Computed values

At the PET-OMat-S (machine-learned potential) level, manganese on the palladium site (MnPd) (next to 8 Pd and 3 Te) in Pd$_{8}$GaTe$_{2}$ (P$\bar{1}$, no. 2) (site fraction 1/24) shows a substitutional energy of 0.3 eV. At the DFT-r2SCAN level, a neutral missing carbon atom (VC) in ZrNbAlC (P$\bar{6}$m2, no. 187) (32-atom host supercell) shows a mean radial shift ⟨Δr⟩ of the defect's first neighbours (negative if inward) of 0.049 Å and a displacement d$_{max}$ of the most displaced host atom of 0.055 Å. According to HSE06+D3(BJ), antimony on the selenium site (SbSe) (site 1 of 9) in Hf$_{3}$Zr$_{2}$SSe$_{9}$ (P3m1, no. 156) (site fraction 1/36) has a calculated E$_{gap}$ (HOMO-LUMO) of 0.000 eV. According to DFT-PBEsol, a neutral missing zirconium atom (VZr) in Mg$_{3}$ZrIr$_{4}$ (Im$\bar{3}$m, no. 229) (32-atom supercell, elemental reference states) has an energy of formation of 5.7 eV. According to HSEsol, neutral potassium on the indium site (KIn) in K$_{2}$NaInAs$_{2}$ (C2/c, no. 15) (24-atom host supercell) (remark: doubtful) has a net spin magnetic moment per cell of 2 μB. According to DFT-PBEsol, the (11-20) surface of HgSnBi2 (R-3m) (6.6 Å film) (remark: doubtful) has a DOS within ~0.2 eV of E$_{F}$ of 0.422 states/eV per atom. At the DFT-PBEsol level, a neutral missing oxygen atom (VO) in K$_{3}$ReC$_{4}$N$_{4}$O$_{2}$ (P$\bar{1}$, no. 2) (28-atom supercell, elemental reference states) shows an energy of formation of 3.7 eV. According to DFT-r2SCAN, Pb$_{3}$CdSnS$_{5}$ (Cm, no. 8) has a lattice constant a of 7.148 Å, a cell length b of 4.127 Å and a c of 17.04 Å.